First-principles data

r2SCAN meta-GGA gives tetragonal LaPtPO in P4/nmm, tetragonal a DOS near E_F (about ±0.2 eV) of 0.307 states/eV per atom.
rVV10 gives 1T-silicon ditelluride (uniaxial strain ε = -1.5% along [11-20]) a DOS near E_F (about ±0.2 eV) of 0.519 states/eV per atom, a Fermi-surface average of v_F of 5.066 10⁵ m/s, a strain-induced change in total energy of 0.848 meV per atom and a uniaxial tensile stress (negative in compression) of -0.721 GPa.
GGA-PBEsol gives tetragonal gold in I4/mmm, tetragonal a DOS near E_F (about ±0.2 eV) of 0.286 states/eV per atom and a Fermi-surface average of v_F of 13.65 10⁵ m/s.
TM gives cubic BaSrMnVO₆ in F-43m, cubic (remark: doubtful) a DOS near E_F (about ±0.2 eV) of 0.235 states/eV per atom, a spin polarization around the Fermi energy of -78.33 % and a maximum local spin moment of 2.319 μB.
HSE06 hybrid DFT gives trigonal V₂MoS₄Se₂ in P3m1, trigonal a DOS near E_F (about ±0.2 eV) of 0.055 states/eV per atom, a spin polarization around the Fermi energy of 11.80 % and a maximum local spin moment of 1.176 μB.
r2SCAN meta-GGA gives monoclinic Zr₂Ti₂B₃ in C2/m, monoclinic a DOS near E_F (about ±0.2 eV) of 0.819 states/eV per atom.
HSE06 hybrid DFT predicts that monoclinic RhAg₃Cu₄ in P2/m, monoclinic (ε_biax = +2.4% in the (001) plane) has a DOS near E_F (about ±0.2 eV) of 0.362 states/eV per atom.
SCAN+rVV10 predicts that tetragonal Ti₂Fe in I4/mmm, tetragonal has a DOS near E_F (about ±0.2 eV) of 1.085 states/eV per atom and a Fermi-surface average of v_F of 2.619 10⁵ m/s.
BEEF-vdW gives BiVSe4 in C2/m a DOS near E_F (about ±0.2 eV) of 0.636 states/eV per atom, a spin polarization around the Fermi energy of 43.07 % and a maximum local spin moment of 0.922 μB.
r2SCAN meta-GGA predicts that tetragonal SrAgAl₃Ga₃ in P4mm, tetragonal (ε_biax = -0.5% in the (100) plane) (remark: doubtful) has a DOS near E_F (about ±0.2 eV) of 0.224 states/eV per atom.
vdW-DF2 gives Co4Rh in I4/m a DOS near E_F (about ±0.2 eV) of 1.325 states/eV per atom, a spin polarization around the Fermi energy of -73.94 %, a maximum local spin moment of 1.754 μB, a spin-orbit-induced magnetic anisotropy energy (positive for an easy axis) of -0.017 meV per atom, an E_MCA/V (easy axis positive) of -0.218 MJ/m³ and a μ_orb of the most magnetic element of 0.092 μB.
GGA-PBEsol predicts that monoclinic ZrW₂TiC₄ in C2/m, monoclinic has a DOS near E_F (about ±0.2 eV) of 0.314 states/eV per atom.
GGA-PBEsol gives Pt7Al in Fm-3m (+1% uniaxial strain along [111]) (remark: doubtful: the average over energy may be far from the value at the Fermi level itself, and can even change the other way) a DOS near E_F (about ±0.2 eV) of 1.071 states/eV per atom.
GGA-PBEsol gives TaHf2S2Se4 in Cm a DOS near E_F (about ±0.2 eV) of 0.389 states/eV per atom.
BLYP predicts that FeIrSe3 in Cmc21 has a DOS near E_F (about ±0.2 eV) of 0.434 states/eV per atom.
HSE06 hybrid DFT gives orthorhombic Ni₃Co₂ in Cmmm, orthorhombic a DOS near E_F (about ±0.2 eV) of 0.287 states/eV per atom, a spin polarization around the Fermi energy of -25.18 % and a maximum local spin moment of 2.152 μB.
LAK gives hexagonal strontium digallide in P6/mmm, hexagonal a DOS near E_F (about ±0.2 eV) of 0.414 states/eV per atom and a Fermi-surface average of v_F of 5.749 10⁵ m/s.
HLE17 gives Ru7Co in Fm-3m a DOS near E_F (about ±0.2 eV) of 1.200 states/eV per atom.
HSE06 hybrid DFT gives Hf2VGe2 in P4/mbm a DOS near E_F (about ±0.2 eV) of 0.350 states/eV per atom.
r2SCAN+rVV10+SOC predicts that orthorhombic NbNi₃ in Pmmn, orthorhombic has a DOS near E_F (about ±0.2 eV) of 0.622 states/eV per atom.
PBEsol+SOC gives cubic Fe₂MnPt in Fm-3m, cubic a DOS near E_F (about ±0.2 eV) of 0.911 states/eV per atom, a maximum local spin moment of 3.048 μB and a largest absolute orbital contribution to an atom's magnetic moment of 0.117 μB.
vdW-DF-cx predicts that NbMoCo in I4mm has a DOS near E_F (about ±0.2 eV) of 1.023 states/eV per atom and a Fermi-surface average of v_F of 3.671 10⁵ m/s.
OFR2 gives rhombohedral NbMoSe₄ in R3m, rhombohedral (at 1.5 GPa) a DOS near E_F (about ±0.2 eV) of 0.474 states/eV per atom.
LDA (VWN) gives hexagonal UCuSn in P6₃/mmc, hexagonal (ε_biax = +3% in the (0001) plane) a DOS near E_F (about ±0.2 eV) of 1.423 states/eV per atom, a spin polarization around the Fermi energy of 37.69 % and a maximum local spin moment of 2.029 μB.
GGA-PBEsol gives tetragonal Mg₅Pd₄Pt in P4/mmm, tetragonal ([100], [001] shear strain component = +1.12%) (remark: doubtful) a DOS near E_F (about ±0.2 eV) of 0.253 states/eV per atom.
r2SCAN-L gives Ru2CoPt4Cu in P4/mmm (-1.5% biaxial strain in the (001) plane, other dimensions held) a DOS near E_F (about ±0.2 eV) of 0.939 states/eV per atom, a spin polarization around the Fermi energy of -14.99 % and a maximum local spin moment of 1.934 μB.
rVV10 predicts that mitrofanovite Pt₃Te₄ has a DOS near E_F (about ±0.2 eV) of 0.359 states/eV per atom.
r2SCAN meta-GGA gives MoNbAs3 in C2/m (-2.4% biaxial strain in the (100) plane) a DOS near E_F (about ±0.2 eV) of 0.463 states/eV per atom, a strain-induced change in total energy of 15.40 meV per atom and an average in-plane stress (σ_xx + σ_yy)/2 (tensile > 0) of -5.923 GPa.
DFT-LDA gives tetragonal CoNiAs in P4/nmm, tetragonal a DOS near E_F (about ±0.2 eV) of 0.324 states/eV per atom.
r2SCAN meta-GGA gives TiPt7 in I4/mmm (+0.5% biaxial strain in the (001) plane) a DOS near E_F (about ±0.2 eV) of 0.881 states/eV per atom, a strain-induced change in total energy of 0.656 meV per atom and an average in-plane stress (σ_xx + σ_yy)/2 (tensile > 0) of 1.544 GPa.
HSE06 hybrid DFT predicts that USi3 in Pm-3m (+1.5% biaxial strain in the (001) plane, other dimensions held) has a DOS near E_F (about ±0.2 eV) of 0.539 states/eV per atom, a Fermi-surface average of v_F of 4.822 10⁵ m/s, a strain-induced change in total energy of 6.723 meV per atom and an average in-plane stress (σ_xx + σ_yy)/2 (tensile > 0) of 4.503 GPa.
r2SCAN meta-GGA gives cubic MnFe₂Si in Fm-3m, cubic ((001) plane strained biaxially by +2%, remaining dimensions unchanged) a DOS near E_F (about ±0.2 eV) of 0.956 states/eV per atom, a Fermi-surface average of v_F of 3.052 10⁵ m/s, a spin polarization around the Fermi energy of -45.71 % and a maximum local spin moment of 2.722 μB.